- NbPSe [Immm]: DFT-PBE density of states within about 0.2 eV of the Fermi level 0.466 states/eV per atom
- defect chalcopyrite In2ZnTe4: DFT-r2SCAN volume 34.3 Å³ per atom
- Ca4PSbO [I4mm]: HSEsol calculated smallest direct gap 2.034 eV
- Fe3PdN [Pm-3m]: SevenNet-l3i5 (machine-learned potential) volume 11.5 Å³ per atom
- TaRu2Al [P4/mmm]: MACE-MPA-0 (machine-learned potential) shear modulus (Hill average) 132.0 GPa, Young's modulus (Hill average) 340.2 GPa, elastic constant C11 448.9 GPa, elastic constant C12 174.1 GPa, elastic constant C13 168.5 GPa, elastic constant C33 495.9 GPa
- Rb4PCl(100) surface [Pmn21], film 5.3 angstroms in thickness: DFT-PBEsol calculated band gap 0.00 eV
- ordered Sn0.5Ge0.5S [Pmc21], freestanding sheet, 5 layers thick: rVV10 mean distance to the nearest neighbour 2.540 Å, height between the outermost atoms 25.01 Å, mean spacing of the layers 5.557 Å
- hexagonal Gd2O3 [P-3m1], (0001) surface, 17.9 Å film: DFT-PBE surface energy 0.71 J/m²
- breithauptite (NiSb) [P63/mmc]: r2SCAN+SOC density of states within about 0.4 eV of the Fermi level 0.486 states/eV per atom
- ordered Ta0.5Nb0.5SSe [C2/m], freestanding sheet, 1 monolayer: PBE+D3(BJ) work function 4.98 eV
- ordered Hf0.5Zr0.5O2(110) surface [I41/a], film 7.1 angstroms in thickness: DFT-PBEsol ionization potential 5.85 eV
- AlGa2As2Sb(100) surface [I-4m2], film 8.4 angstroms in thickness: MACE-MPA-0 (machine-learned potential) surface energy 0.50 J/m²
- α-quartz SiO2 [P3221], (0001) surface, 7.3 Å film: DFT-PBEsol electron affinity 4.87 eV [experimental value: SiO2 (phase not stated): electron affinity 0.9 eV]
- NiPS3 [C2/m], freestanding sheet, 1 monolayer: PBE+D3(BJ) (remark: not the ground state) mean distance to the nearest neighbour 2.124 Å, height between the outermost atoms 3.054 Å, lattice constant a 5.765 Å
- Cd2As2O7, (110) surface slab, thickness: approx. 11 Å: DFT-r2SCAN ionization potential 7.61 eV
- Hg3O2Cl2 [P21/c]: DFT-PBE lattice constant a 6.454 Å, lattice constant b 7.097 Å, lattice constant c 6.983 Å, density 7.976 g/cm³, mean distance to the nearest neighbour 2.307 Å, β of the conventional cell 113.5 ° [experimental value: density 8.53 g/cm³ (black monoclinic)]
- La2Al3Si [P-6m2], neutral Si vacancy, 24-atom cell, from the pure elements: PET-OMat-S (machine-learned potential) defect formation energy 2.20 eV
- GaCoNa2O4(010) surface [C2/m], film 5.9 angstroms in thickness: DFT-PBEsol (remark: doubtful: the gap is so narrow that the bands may be crossed or inverted) calculated smallest direct gap 0.146 eV
- ordered Hf0.5Zr0.5SeTe [Pm], freestanding sheet, 1 monolayer: PBE+D3(BJ) work function 4.76 eV
- ordered Sn0.5Si0.5O2(110) surface [I41/amd], film 4.6 angstroms in thickness: DFT-PBE surface energy 0.93 J/m²
- Ni2Co2Fe(100) surface [C2/m], film 14.2 angstroms in thickness: DFT-r2SCAN net moment 1.59 μB per atom
- ordered Ge0.5Sn0.5O2 [P21/c], neutral interstitial lithium atom, simulation box of 36 atoms: DFT-PBE largest shift of a host atom 0.148 Å
- ZnCa3F8 [Pm-3m]: SevenNet-0 (machine-learned potential) highest zone-centre vibration of the computed cell 394.3 cm⁻¹
- Ni2GeSi [P21/m], (001) surface, 5.7 Å film: rev-vdW-DF2 work function 4.56 eV